compound	symmetry	method	theoretical electronic band gap [eV]
tetragonal CoFeZr₄	I422	HISS+SOC	0.00
orthorhombic CoMnRuSn	Pmmm	PBEsol	0.00
hexagonal CdPRb	P6̄m2	M11	4.70
tetragonal AlCuI₄	I4̄	r²SCAN+D3(BJ)	3.01